Calculated properties

Within r2SCAN+rVV10 with independent particles and G0W0's gap, at 589 nm, CsCl-type cesium iodide (on the r2SCAN+rVV10 structure) is found to have a n of 1.78 and a birefringence δ of 0.000. Experimentally, CsI (Pm-3m) has a refractive index of 1.79 (single crystal, at 565 nm, Tl-activated).

Within PBE+U, BiMg₂O₆V (space group Pnma, no. 62) (remark: of the electrons alone, at long wavelengths) is found to have a n of 1.99 and a birefringence δ of 0.165.